DFT results

Formula & Symmetry & Case & Functional & Result \\
\hline
GdFeO3-type bismuth manganese trioxide & - & neutral O vacancy (VO), Wyckoff position 8d at (0.21, 0.55, 0.67), in the O-rich limit & r2SCAN+U & formation enthalpy 2.65 eV \\
4H-carborundum & P6$_3$mc, No. 186 & complex of interstitial C and an Al-for-Si substitution ($\mathrm{C_{i}}$–$\mathrm{Al_{Si}}$) & HSE & metastable (2+/3+) thermodynamic transition level above the valence band edge 0.37 eV; metastable (2+/3+) thermodynamic transition level below the conduction band edge 2.77 eV \\